First-principles data

compound & space group & system & functional & remark & result \\
\hline
amorphous In-Ga-Zn oxide (In:Ga:Zn = 3:2:1) & - & Zn atom (neighbours O at 1.93, 1.98, 1.99 and 2.02 Å; nearest metal In at 2.93 Å), defect-free, quenched sample 7 & HSE06 ΔSCF on r2SCAN geometries & not checked against measurements; a learned potential made the glass & core-level Zn 2p binding-energy shift (relative to its element's mean in the defect-free film) 0.22 eV \\
4H-SiC & P63mc & Cl on C's site next to vanadium (V, which isn't a vacancy) on Si's site, 4H polytype, charge 0, spin 1, on the quasi-cubic site of C and the quasi-cubic site of Si, about Cs symmetry, nucleus: C with 4 Si at 1.87 to 1.89 Å, 4.04 Å from the atom with the most spin, mean of 4 alike & DD-PBE0 on HSE06 geometries & - & isotropic ¹³C hyperfine coupling a 3.35 MHz; axial ¹³C hyperfine coupling b (A∥ = a + 2b) 0.50 MHz; net spin on the atom (in its Voronoi cell) 0.007 electrons \\